Computed values

At the PBE0-D3(BJ) level, the gas-phase reaction ZnH(tBu) → Zn + isobutane (remark: not checked against measurements) shows a molar enthalpy of reaction, Δ_rH_m, at 298 K of -58.4 kJ/mol and a ΔrS(298 K, 1 bar) of 111 J/(mol K).
At the ωB97M-V//ωB97X-D3(BJ) level, the gas-phase reaction WOCl4 + SiH3N(CH3)2 → WO(N(CH3)2)Cl3 + SiH3Cl (remark: not checked against measurements) shows a H(products) − H(reactants) at 298 K of -69.2 kJ/mol, a Gibbs free energy of reaction at 100 °C and 1 bar of -68.0 kJ/mol, a Gibbs free energy of reaction at 200 °C and 1 bar of -67.2 kJ/mol, a Gibbs free energy of reaction at 300 °C and 1 bar of -66.3 kJ/mol and a Gibbs free energy of reaction at 400 °C and 1 bar of -65.3 kJ/mol.
At the CCSD(T)//ωB97X-D3(BJ) level, the gas-phase ligand exchange RhF6 + AlH3 → RhHF5 + AlH2F (remark: not checked against measurements; a large T1 diagnostic; a species has a lower, rearranged form) shows a H(products) − H(reactants) at 298 K of -236.4 kJ/mol.
According to PBE0-D3(BJ), the gas-phase reaction GaEt3 → GaHEt2 + C2H4 (remark: not checked against measurements) has a molar enthalpy of reaction, Δ_rH_m, at 298 K of 123.9 kJ/mol and a ΔrS(298 K, 1 bar) of 159 J/(mol K).
At the CCSD(T)//PBE0-D3(BJ) level, the gas-phase reaction InCl3 + NH3 → InCl2(NH2) + HCl (remark: not checked against measurements) shows a molar enthalpy of reaction, Δ_rH_m, at 298 K of 83.0 kJ/mol.
According to RPBE//PBE0-D3(BJ), the gas-phase reaction SiI3OC(CH3)(CHC(CH3)(O)) → CH3C(O)CHCCH2 + SiI3OH (remark: not checked against measurements) has a 298 K enthalpy of reaction of 72.3 kJ/mol.
According to PBE0-D3(BJ), the gas-phase reaction IrH(PF3)4 → IrH(PF3)3 + PF3 (remark: not checked against measurements) has a 298 K enthalpy of reaction of 176.8 kJ/mol and an entropy change of the reaction at 298 K and 1 bar of 202 J/(mol K).
At the PW6B95-D3(BJ)//ωB97X-D3(BJ) level, the bimolecular gas-phase exchange BCl3 + BH3 → BHCl2 + BH2Cl (remark: not checked against measurements) shows a H(products) − H(reactants) at 298 K of -28.5 kJ/mol.
According to r2SCAN-D4//ωB97X-D3(BJ), the gas-phase abstraction Ir(acac)(cod) + H → Ir(cyclo[CH2CH2CHCHCH2CHCHCH])(acac) + H2 (acac: acetylacetonate, cod: 1,5-cyclooctadiene) (remark: the same calculation in ωB97M-V missed its lab check on transition metals' reaction enthalpies) has a H(products) − H(reactants) at 298 K of -69.4 kJ/mol.
At the ωB97M-V//PBE0-D3(BJ) level, the gas-phase reaction AsH2(iBu) → AsH3 + Me2C=CH2 (remark: not checked against measurements) shows a molar enthalpy of reaction, Δ_rH_m, at 298 K of 75.0 kJ/mol, a Gibbs free energy change of the reaction at 298 K and 1 bar of 31 kJ/mol, a Gibbs free energy change of the reaction at 500 K and 1 bar of 0.0 kJ/mol and a Gibbs free energy change of the reaction at 700 K and 1 bar of -30 kJ/mol.
At the ωB97M-V//PBE0-D3(BJ) level, the gas-phase reaction InMe2(OiPr) → InHMe2 + Me2CO (remark: not checked against measurements) shows a molar enthalpy of reaction, Δ_rH_m, at 298 K of 89.5 kJ/mol, a Gibbs free energy change of the reaction at 298 K and 1 bar of 39 kJ/mol, a Gibbs free energy change of the reaction at 500 K and 1 bar of 3 kJ/mol and a Gibbs free energy change of the reaction at 700 K and 1 bar of -33 kJ/mol.
At the CCSD(T)//PBE0-D3(BJ) level, the gas-phase reaction SiH2(NEt2)2 → SiH2(NHEt)(NEt2) + C2H4 (remark: not checked against measurements) shows a molar enthalpy of reaction, Δ_rH_m, at 298 K of 70.6 kJ/mol.
According to PBE0-D3(BJ)//ωB97X-D3(BJ), the gas-phase abstraction Ru(C2H5)Cp(CO)2 + OH → Ru(C2H4)Cp(CO)2 + H2O (remark: the same calculation in ωB97M-V missed its lab check on transition metals' reaction enthalpies) has a H(products) − H(reactants) at 298 K of -110.5 kJ/mol.
At the rev-vdW-DF2//PBE0-D3(BJ) level, the gas-phase reaction CoH(PF3)4 → Co(PF3)4 + H (remark: not checked against measurements) shows a 298 K enthalpy of reaction of 305.7 kJ/mol.
At the PW6B95-D3(BJ)//ωB97X-D3(BJ) level, the protolytic elimination of H2 from AlH(CH3)2 + HI to form Al(CH3)2I in the gas phase shows a H(products) − H(reactants) at 298 K of -149.7 kJ/mol.
At the r2SCAN-D4//ωB97X-D3(BJ) level, the gas-phase silylation SiH2I2 + SiH4 → SiH3SiHI2 + H2 (remark: not checked against measurements) shows a H(products) − H(reactants) at 298 K of -1.4 kJ/mol.
At the PBE0-D3(BJ)//ωB97X-D3(BJ) (ωB97X-V for some structures) level, the gas-phase oxidative addition Ru(PhEt) + H2O → RuH(PhEt)(OH) (PhEt: ethylbenzene) (remark: the same calculation in ωB97M-V missed its lab check on transition metals' reaction enthalpies) shows a H(products) − H(reactants) at 298 K of -150.9 kJ/mol.
According to PW6B95-D3(BJ)//ωB97X-D3(BJ), the gas-phase abstraction RhCl(PF3)2 + SiH3 → Rh(PF3)2 + SiH3Cl (remark: the same calculation in ωB97M-V missed its lab check on transition metals' reaction enthalpies) has a H(products) − H(reactants) at 298 K of -104.1 kJ/mol.
At the PBE0-D3(BJ) level, the gas-phase reaction Nb(OMe)5 + H2O → Nb(OH)(OMe)4 + MeOH (remark: not checked against measurements) shows a molar enthalpy of reaction, Δ_rH_m, at 298 K of 5.0 kJ/mol and a ΔrS(298 K, 1 bar) of 9 J/(mol K).
At the PBE0-D3(BJ) level, the gas-phase reaction Mo(NEt2)5 → MoH(NEt2)4 + EtN=CHMe (remark: not checked against measurements) shows a molar enthalpy of reaction, Δ_rH_m, at 298 K of 76.6 kJ/mol and a ΔrS(298 K, 1 bar) of 235 J/(mol K).
According to r2SCAN+rVV10//PBE0-D3(BJ), the gas-phase reaction SiH3OH → SiH2O + H2 (remark: not checked against measurements) has a 298 K enthalpy of reaction of 184.8 kJ/mol.
According to ωB97M-V//PBE0-D3(BJ), the gas-phase reaction cyclo[CH(CH3)CH2CH2CH2CH2] → cyclo[C(CH3)CH2CH2CH2CH2] + H (remark: not checked against measurements) has a 298 K enthalpy of reaction of 392.2 kJ/mol.
According to CCSD(T)//PBE0-D3(BJ), the gas-phase reaction GeH2 → Ge + H2 (remark: not checked against measurements) has a molar enthalpy of reaction, Δ_rH_m, at 298 K of 121.1 kJ/mol.
At the r2SCAN-D4//PBE0-D3(BJ) level, the gas-phase reaction Ru(Me-amd)2(CO)2 + H2 → RuH(Me-amd)(CO)2 + HMe-amd (Me-amd: N,N'-dimethylacetamidinato) (remark: not checked against measurements) shows a molar enthalpy of reaction, Δ_rH_m, at 298 K of 59.2 kJ/mol.